Calculated properties

With r²SCAN+rVV10, we obtain for Sc2SbSe in Pnma a heat of formation of -1.5 eV/atom.
Calculations on the point defect V_P× in Hf4GePN2 in P-6m2, No. 187 (32-atom cell) with HSE06 yield a DOS within ~0.4 eV of EF of 0.329 states/eV per atom.
Calculations on Ag3SeF2(010) in Immm, No. 71 (5.2 Å film) with r²SCAN+SOC (remark: doubtful) yield a work function of 5.3 eV.
Calculations on the point defect Ba_In× in BaIn2S2Se2 in Cccm, No. 66 (28-atom cell) with r2SCAN yield an average outward displacement of the defect's nearest neighbors of 0.324 angstrom and a largest displacement magnitude among host-lattice atoms of 0.628 angstrom.
With PET-OMat-S (machine-learned potential), we obtain for Sc3RhNi2Sn3 in P-62m, No. 189 a heat of formation of -0.7 eV/atom.
With PBEsol, we obtain for a (11-20)-oriented film of Zr3O (about 11 Å thick) a cell parameter a of 5.155 angstrom, a b-axis lattice constant of 9.673 angstrom, a mean nearest-neighbour distance of 2.219 angstrom and a height difference Δz between the highest and lowest atoms of 9.796 angstrom.
With r²SCAN+SOC, we obtain for the point defect Ta_Nb (12-fold site) in Nb2B3 in C2/c, No. 15 (1 in 20) a DOS within ~0.4 eV of EF of 0.274 states/eV per atom.
Calculations on a sheet of Sn3Se2S4 in P-1 (1 layer) with HSE06@PBE yield a calculated minimum direct band gap of 2.360 eV.